Crystal	Space group	Functional	Result
tau-boride Ta2Co21B6	-	DFT (r2SCAN)	Ta-site μ_spin magnitude (incl. SOC) 0.19 μ_B; total m_s (with SOC) 24.34 μB per formula unit
tetragonal LaHfSb	I4/mmm	r²SCAN+rVV10	La-site μ_spin magnitude (incl. SOC) 0.20 μ_B
orthorhombic ScFeOs	Imma	DFT (r2SCAN)	Sc-site μ_spin magnitude (incl. SOC) 0.34 μ_B; Fe-site μ_spin magnitude (incl. SOC) 2.73 μ_B; Os-site μ_spin magnitude (incl. SOC) 0.33 μ_B; total m_s (with SOC) 2.40 μB per formula unit
Ta6Mo5Co	Immm	DFT (r2SCAN)	Co-site μ_spin magnitude (incl. SOC) 1.24 μ_B
hexagonal TiAuAl	P63/mmc	DFT (r2SCAN)	Ti-site μ_spin magnitude (incl. SOC) 0.79 μ_B
USe2I2	P-1	r²SCAN+rVV10	U-site μ_spin magnitude (incl. SOC) 1.91 μ_B
NpSb	Fm-3m	r²SCAN+rVV10	Np-site μ_spin magnitude (incl. SOC) 3.61 μ_B; total m_s (with SOC) 3.82 μB per formula unit
monoclinic Tl3CaPu2S6	C2/m	r²SCAN+rVV10	Pu-site μ_spin magnitude (incl. SOC) 4.17 μ_B